First-principles data

HSE06 hybrid DFT run on yttrium hafnium germanide (YHfGe) in P4/nmm, Hf-site Sc, 1 out of 8 finished: density of states within about 0.4 eV of the Fermi energy = 0.551 states/eV per atom
DFT (PBEsol) run on Pd-Ni-Sn compound PdNi₂Sn in P4/mmm (remark: doubtful: the average over energy may be far from the value at the Fermi level itself, and can even change the other way) finished: density of states within about 0.4 eV of the Fermi energy = 0.757 states/eV per atom
OFR2 run on Mn-Fe-Ga compound MnFe₆Ga in P6̄m2 (remark: doubtful) finished: density of states within about 0.4 eV of the Fermi energy = 0.928 states/eV per atom, DOS spin polarization near EF = 5.08 %, maximum atom-resolved spin moment = 3.079 μ_B
optB88-vdW run on Ca-Sc-Pt compound CaSc₂Pt₃ in P4/mmm, Ca-site Cd, 1 out of 4 finished: density of states within about 0.4 eV of the Fermi energy = 0.489 states/eV per atom